{"compound": "tetragonal (P42/nmc) HfO2 with Al on 3.12% of the cation sites and H on 1.56% of the anion sites", "system": "stress-free, one quasi-random Hf31AlO63H cell", "method": "r2SCAN meta-GGA", "remark": "the same calculation in r2SCAN+rVV10 missed its lab check; the tetragonal cell is distorted, and is tetragonal only on average", "average clamped static dielectric constant": 28.4, "lowest principal clamped static permittivity ε^S": 17.4, "ε2^S (static, ε1^S ≤ ε2^S ≤ ε3^S, principal values)": 31.8, "largest principal static relative permittivity ε^S": 35.9}
{"compound": "perovskite BaTiO3 with 1 Ta for Ti and 1 N for O in 8 formula units", "system": "lowest arrangement found, stress-free, space group Cm, pseudocubic axes a ≤ b ≤ c, single domain at 0 K and fixed strain", "method": "DFT (PBEsol)", "remark": "the same calculation in r2SCAN+rVV10 missed its lab check; the cell is polar, so this may be a frozen ferroelectric's response", "average static permittivity ⟨εs⟩": 57.8, "static dielectric tensor component εaa": 62.0, "static permittivity in the b direction": 62.0, "static k value in the c direction": 49.5}
{"compound": "monoclinic (P21/c) HfO2 with Lu on 6.25% of the cation sites and compensating vacancies on 1.56% of the O sites", "system": "clamped to the polar phase's (001) plane at +2% biaxial strain, in its own lowest orientation, one quasi-random Hf30Lu2O63 cell", "method": "r2SCAN meta-GGA", "remark": "not checked against measurements", "average clamped static dielectric constant": 17.4, "low-frequency clamped dielectric constant normal to the film, long and twofold axes in-plane": 19.5, "average high-frequency dielectric constant ε∞": 4.48, "lowest principal clamped static permittivity ε^S": 14.8, "ε2^S (static, ε1^S ≤ ε2^S ≤ ε3^S, principal values)": 17.7, "largest principal static relative permittivity ε^S": 19.6}
{"compound": "TiO2 in the rutile structure with Ga on 1 of the Ti sites and Li on 1 of the interstitial sites in 16 formula units", "system": "lowest arrangement found, stress-free, space group Cm, the ideal rutile cell's axes a ≤ b, single domain at 0 K and fixed strain", "method": "DFT-LDA", "remark": "the same calculation in r2SCAN+rVV10 missed its lab check; the rutile cell can't hold a distortion that may lower it; undoped rutile TiO2 comes out much too soft", "average static permittivity ⟨εs⟩": 104, "static dielectric tensor component εaa": 84.3, "static permittivity in the b direction": 91.2, "static k value in the c direction": 137}
{"compound": "monoclinic HfO2, space group P21/c, doped with barium (6.25% of cation sites) and containing 3.12% compensating oxygen vacancies", "system": "clamped to the polar phase's (111) plane at 0% biaxial strain, in its own lowest orientation, one quasi-random Hf30Ba2O62 cell", "method": "r2SCAN meta-GGA", "remark": "not checked against measurements; the monoclinic phase is strongly distorted", "average clamped static dielectric constant": 24.1, "clamped out-of-plane static permittivity, long axis ≈55° and twofold axis ≈55° from the film normal, normal within its acute angle": 20.0, "average high-frequency dielectric constant ε∞": 4.47, "lowest principal clamped static permittivity ε^S": 16.3, "ε2^S (static, ε1^S ≤ ε2^S ≤ ε3^S, principal values)": 21.7, "largest principal static relative permittivity ε^S": 34.3}
{"compound": "Hf0.5Zr0.5O2:(Sc,V) in the polar Pca2₁ phase, on 9.38% and 9.38% of cation sites respectively", "system": "stress-free, one quasi-random Hf13Zr13Sc3V3O64 cell", "method": "HSE06 hybrid DFT", "average clamped static dielectric constant": 28.4, "static dielectric tensor component ε11 at fixed strain, with 1 along the long axis a": 24.1, "b-axis static k value at fixed strain": 29.8, "low-frequency dielectric constant along [001], the polar axis, at constant strain": 31.2}
{"compound": "scandium-doped ZrO2 in the polar Pca2_1 phase, Sc on 12.5% of cation sites with compensating V_O on 3.12% of O sites", "system": "(111) film at 0% biaxial strain, one quasi-random Zr28Sc4O62 cell", "method": "DFT-LDA", "remark": "not checked against measurements; the polar phase is strongly distorted", "average clamped static dielectric constant": 37.1, "κ along the surface normal of the film (static, fixed strain)": 34.9, "average high-frequency dielectric constant ε∞": 5.39, "static dielectric tensor component ε11 at fixed strain, with 1 along the long axis a": 22.5, "b-axis static k value at fixed strain": 30.2, "low-frequency dielectric constant along [001], the polar axis, at constant strain": 58.7}
{"compound": "Ruddlesden-Popper-type Sr4Ti3O10 with hafnium substituting for 2 of the titanium atoms in 2 formula units", "system": "lowest arrangement found, stress-free, space group P21/c, the ideal Ruddlesden-Popper cell's axes a ≤ b, single domain at 0 K and fixed strain", "method": "DFT (PBEsol)", "remark": "the same calculation in r2SCAN+rVV10 missed its lab check; the Ruddlesden-Popper cell can't hold tilts that may lower it; functionals disagree over twofold along one direction", "average static permittivity ⟨εs⟩": 71.3, "static dielectric tensor component εaa": 93.4, "static permittivity in the b direction": 93.4, "static k value in the c direction": 27.0}
{"compound": "perovskite BaTiO3 with 1 Bi and 1 Na both substituting for Ba per 8 formula units", "system": "lowest arrangement found, stress-free, space group Cm, pseudocubic axes a ≤ b ≤ c, single domain at 0 K and fixed strain", "method": "r2SCAN+rVV10 with PBEsol's Born charges and ε∞", "remark": "this method missed its lab check; a very soft mode makes the permittivity uncertain along one axis; functionals give different space groups; the cell is polar, so this may be a frozen ferroelectric's response; its force constants are noisier than usual", "average static permittivity ⟨εs⟩": 347, "static dielectric tensor component εaa": 510, "static permittivity in the b direction": 510, "static k value in the c direction": 20.3}
{"compound": "polar orthorhombic (Pca21) ZrO2 with Mg on 6.25% of the cation sites and Ta on 12.5% of the cation sites", "system": "stress-free, one quasi-random Zr26Ta4Mg2O64 cell", "method": "DFT-LDA", "average clamped static dielectric constant": 25.3, "static dielectric tensor component ε11 at fixed strain, with 1 along the long axis a": 21.7, "b-axis static k value at fixed strain": 27.7, "low-frequency dielectric constant along [001], the polar axis, at constant strain": 26.4}
{"compound": "gallium-doped ZrO2 in the polar Pca2_1 phase, Ga on 12.5% of cation sites with compensating V_O on 3.12% of O sites", "system": "(111) film at 0% biaxial strain, one quasi-random Zr28Ga4O62 cell", "method": "DFT-LDA", "remark": "not checked against measurements; the polar phase is strongly distorted", "average clamped static dielectric constant": 36.4, "κ along the surface normal of the film (static, fixed strain)": 41.1, "average high-frequency dielectric constant ε∞": 5.29, "static dielectric tensor component ε11 at fixed strain, with 1 along the long axis a": 21.3, "b-axis static k value at fixed strain": 30.9, "low-frequency dielectric constant along [001], the polar axis, at constant strain": 57.1}
{"compound": "monoclinic (P21/c) HfO2 with La on 6.25% of the cation sites and W on 3.12% of the cation sites", "system": "stress-free, one quasi-random Hf29La2WO64 cell", "method": "DFT-LDA", "average clamped static dielectric constant": 18.8, "lowest principal clamped static permittivity ε^S": 15.1, "ε2^S (static, ε1^S ≤ ε2^S ≤ ε3^S, principal values)": 19.6, "largest principal static relative permittivity ε^S": 21.7}
{"compound": "P42/nmc tetragonal Hf0.5Zr0.5O2, Tm on 12.5% of cation sites, compensating O vacancies on 3.12% of O sites", "system": "stress-free, one quasi-random Hf14Zr14Tm4O62 cell", "method": "DFT (PBEsol)", "remark": "the same calculation in r2SCAN+rVV10 missed its lab check; the tetragonal cell is distorted, and is tetragonal only on average", "average clamped static dielectric constant": 33.7, "lowest principal clamped static permittivity ε^S": 24.7, "ε2^S (static, ε1^S ≤ ε2^S ≤ ε3^S, principal values)": 37.2, "largest principal static relative permittivity ε^S": 39.3}
{"compound": "monoclinic (P21/c) HfO2 with Ba on 3.12% of the cation sites and Ta on 6.25% of the cation sites", "system": "stress-free, one quasi-random Hf29Ta2BaO64 cell", "method": "DFT-LDA", "average clamped static dielectric constant": 18.6, "lowest principal clamped static permittivity ε^S": 14.9, "ε2^S (static, ε1^S ≤ ε2^S ≤ ε3^S, principal values)": 19.5, "largest principal static relative permittivity ε^S": 21.3}
{"compound": "perovskite BaZrO3 with 1 La for Ba and 1 N for O in 8 formula units", "system": "lowest arrangement found, stress-free, space group P1, pseudocubic axes a ≤ b ≤ c, single domain at 0 K and fixed strain", "method": "DFT (PBEsol)", "remark": "the same calculation in r2SCAN+rVV10 missed its lab check; a very soft mode makes the permittivity uncertain along one axis; functionals disagree on whether it's polar; the cell is polar, so this may be a frozen ferroelectric's response", "average static permittivity ⟨εs⟩": 56.7, "static dielectric tensor component εaa": 59.1, "static permittivity in the b direction": 60.9, "static k value in the c direction": 50.1}
{"compound": "perovskite-type BaTiO3 in which cerium replaces 1 of the titanium atoms in 8 formula units", "system": "stress-free, space group R3m, pseudocubic axes a ≤ b ≤ c, single domain at 0 K and fixed strain", "method": "DFT-LDA", "remark": "the same calculation in r2SCAN+rVV10 missed its lab check; the cell is polar, so this may be a frozen ferroelectric's response", "average static permittivity ⟨εs⟩": 39.2, "static dielectric tensor component εaa": 39.2, "static permittivity in the b direction": 39.2, "static k value in the c direction": 39.2}
{"compound": "Hf0.5Zr0.5O2:(Al,V) in the polar Pca2₁ phase, on 9.38% and 9.38% of cation sites respectively", "system": "stress-free, one quasi-random Hf13Zr13Al3V3O64 cell", "method": "r2SCAN+rVV10", "remark": "linear only in small fields", "average clamped static dielectric constant": 42.3, "static dielectric tensor component ε11 at fixed strain, with 1 along the long axis a": 45.5, "b-axis static k value at fixed strain": 33.0, "low-frequency dielectric constant along [001], the polar axis, at constant strain": 48.5}
{"compound": "(111) BaTiO3/CaTiO3 perovskite SL", "system": "2 and 2 cation planes in turn, stress-free, space group R3, pseudocubic axes a ≤ b ≤ c, single domain at 0 K and fixed strain", "method": "DFT (PBEsol)", "remark": "the same calculation in r2SCAN+rVV10 missed its lab check; the cell is polar, so this may be a frozen ferroelectric's response", "average static permittivity ⟨εs⟩": 68.0, "static dielectric constant perpendicular to the layers": 46.2, "static dielectric tensor component εaa": 68.0, "static permittivity in the b direction": 68.0, "static k value in the c direction": 68.0}
{"compound": "(Ca, Zr) co-substituted perovskite BaTiO3 (1 Ca on Ba sites and 1 Zr on Ti sites per 8 formula units)", "system": "one quasi-random cell, stress-free, space group R3m, pseudocubic axes a ≤ b ≤ c, single domain at 0 K and fixed strain", "method": "DFT-LDA", "remark": "the same calculation in r2SCAN+rVV10 missed its lab check; the cell is polar, so this may be a frozen ferroelectric's response", "average static permittivity ⟨εs⟩": 74.0, "static dielectric tensor component εaa": 74.0, "static permittivity in the b direction": 74.0, "static k value in the c direction": 74.0}
{"compound": "perovskite BaZrO3 with 1 In and 1 Ta both substituting for Zr per 8 formula units", "system": "lowest arrangement found, stress-free, space group P-1, pseudocubic axes a ≤ b ≤ c, single domain at 0 K and fixed strain", "method": "DFT (PBEsol)", "remark": "the same calculation in r2SCAN+rVV10 missed its lab check; its symmetry isn't settled", "average static permittivity ⟨εs⟩": 57.1, "static dielectric tensor component εaa": 62.0, "static permittivity in the b direction": 59.5, "static k value in the c direction": 49.9}
{"compound": "monoclinic Hf0.75Zr0.25O2, space group P21/c, doped with magnesium (3.12% of cation sites) and containing 1.56% compensating oxygen vacancies", "system": "stress-free, one quasi-random Hf23Zr8MgO63 cell", "method": "r2SCAN meta-GGA", "average clamped static dielectric constant": 17.8, "lowest principal clamped static permittivity ε^S": 15.1, "ε2^S (static, ε1^S ≤ ε2^S ≤ ε3^S, principal values)": 18.6, "largest principal static relative permittivity ε^S": 19.9}
{"compound": "(001) CaTiO3/CaZrO3 perovskite SL", "system": "1 and 1 cation planes in turn, stress-free, space group P21, pseudocubic axes a ≤ b, single domain at 0 K and fixed strain", "method": "r2SCAN+rVV10 with PBEsol's Born charges and ε∞", "remark": "this method missed its lab check; the cell is polar, so this may be a frozen ferroelectric's response; r2SCAN+rVV10 overestimates undoped CaTiO3's permittivity", "average static permittivity ⟨εs⟩": 47.8, "static dielectric constant perpendicular to the layers": 46.9, "static dielectric tensor component εaa": 57.5, "static permittivity in the b direction": 39.1, "static k value in the c direction": 46.9}